## the reaction SiH3CH3* → SiH2CH3* + H* on Ni/Si-terminated NiSi(111) precovered with 5.2 CH3 per nm², 1.16 nm² cell
harmonic transition-state theory on rev-vdW-DF2 results
remark: this method missed its lab check on clean surfaces' barriers; any barrier to entering the layer is left out; DFT didn't follow the whole path
log10 of the unblocked reaction probability per gas-surface encounter at 300 °C (no blocking by the layer): -6.8

## the reaction RhCl3* → RhCl2* + Cl* on Rh(111) precovered with 5.0 C2H5 per nm², 1.01 nm² cell
r²SCAN+rVV10//rev-vdW-DF2 results
remark: the same calculation in rev-vdW-DF2 missed its lab check on clean surfaces' barriers; an adsorbed state may be short-lived; it may split as it lands; no saddle, and the path may rise further; the slab's lower magnetic state isn't used
peak energy of the proposed reaction pathway with respect to the adsorbed reactant: 0.21 eV

## clean Ta(110), ordered monolayer of the carboxylic acid C8H8O2 (R-COOH → RCOO* + ½ H2, R = benzyl), surface density 5.21 molecules per nm², 2 in each cell
optB88-vdW on rev-vdW-DF2 geometries results
remark: this kind of calculation missed its lab check; such changes were mostly too negative; noisy by about 0.05 eV; a carboxylate has bent over, and binds through its carbon too
ΔΦ: -1.04 eV

## (001) facet of monoclinic HfO2 hydroxylated to 7.6 bridging OH sites per nm², band of the O-H stretch of hydrogen-bonded OH bonded to two Hf (the higher in wavenumber of 2 such; one mode per cell) at the reacting site after the step O-H* + O-HfCl3* → (O)2HfCl2* + HCl (earlier: HfCl4 binds at O-H and loses Cl as HCl; one surface proton had also moved), A_cell = 1.1 nm²
rev-vdW-DF2 results
remark: such values missed their lab check in r2SCAN+rVV10; the product may have lower forms
wave number (harmonic): 3166 cm⁻¹